Simulation summary

α-quartz silica, O-O pair (O_i–O_i), charge 0, spin 1, about C1 symmetry, nucleus: O with 2 Si at 1.62 Å, 2.78 Å from the atom with the most spin | r2SCAN on HSE06 geometries | oxygen-17 quadrupole coupling constant (QCC) -5.40 MHz | net spin within the atom's Voronoi cell 0.006 electrons
monoclinic hafnium oxide [P21/c], vacancy-Ti pair (V_O–Ti_Hf), charge -1, spin 1/2, on the O site with 3 Hf at a mean 2.08 Å, about C1 symmetry, nucleus: O with 2 Hf at 2.02 to 2.03 Å and 1 Ti at 2.06 Å, 2.06 Å from the atom with the most spin | r2SCAN on HSE06 geometries | oxygen-17 quadrupole coupling constant (QCC) 0.63 MHz | net spin within the atom's Voronoi cell 0.006 electrons
α-alumina, O-H pair (O_i–H_i), charge 0, spin 1/2, about C1 symmetry, nucleus: O with 2 Al at 1.80 to 1.89 Å and 1 O at 1.86 Å, part of the defect and with the most spin | r2SCAN on HSE06 geometries (remark: this charge is never the stable one) | oxygen-17 quadrupole coupling constant (QCC) -7.75 MHz | net spin within the atom's Voronoi cell 0.576 electrons